{"compound": "Y₃PtZn₃Si₂", "system": "(10-10)-oriented film, about 12 Å thick (on the ordered crystal's own axes), with Lu for the outermost Y", "method": "HSE12", "theoretical energy gap [eV]": 0.00}
{"compound": "Bi3SbS6", "space_group": "Cmc21", "method": "PBEsol", "harmonic mean of the directional hole effective masses [mₑ]": 0.808}
{"compound": "Pd₉AuSn₂", "space_group": "P4/mmm", "system": "neutral Pd vacancy defect (site 2 of 4), 24-atom cell", "method": "HSE06", "electronic density of states near the Fermi level (within about 0.4 eV) [states/eV per atom]": 0.485}
{"compound": "YIrSn", "space_group": "Pnma", "system": "(001) surface, 11.9 Å film", "method": "PBEsol", "work function [eV]": 3.42}
{"compound": "Fe₂Al₃", "space_group": "I4/mmm", "system": "(001) facet, 14.2 Å film", "method": "r2SCAN", "magnetization M [μ_B/atom]": 0.00}
{"compound": "Cu₂ZnO₄", "space_group": "R3m", "system": "neutral O vacancy defect (site 1 of 4), 28-atom cell", "method": "PBEsol", "electronic density of states near the Fermi level (within about 0.4 eV) [states/eV per atom]": 0.654}
{"compound": "CoCu₃Sn₆", "space_group": "P2₁/c", "system": "(001) facet, 4.6 Å film", "method": "LDA", "electronic density of states near the Fermi level (within about 0.2 eV) [states/eV per atom]": 0.660}
{"compound": "Mg₂IrSi₂", "space_group": "P4/mbm", "system": "(100) facet, 6.2 Å film", "method": "r2SCAN", "electronic density of states near the Fermi level (within about 0.2 eV) [states/eV per atom]": 0.439}